Computed values

Compound, Space group, Functional, "Near-Fermi-level density of states (DOS, window half-width ≈ 0.4 eV) [states/eV per atom]"
AuAl, P4/nmm, r2SCAN, 0.263